Crystal & System & Functional & Remark & Stable charge state q at E$_{F}$ = E$_{V}$ (GaN) [e] & Equilibrium charge state with E$_{F}$ at the conduction band edge of GaN [e] \\
\hline
Si_N near the interface of the Si$_{3}$N$_{4}$-capped polar faces of GaN & 3.9 Å into the GaN from interface 1, the Ga face, (0001), of GaN against Si3N4 & hybrid DFT (HSE06) & one site in one model; shallow levels aren't counted; includes a wider rearrangement of the stack & 3 & -1 \\